Simulation summary

We ran r²SCAN on a substitutional Sr impurity at the La site in AgLaMg₂ in F4̄3m, no. 216 (1 out of 8) and found that its ΔE_sub is 0.78 eV.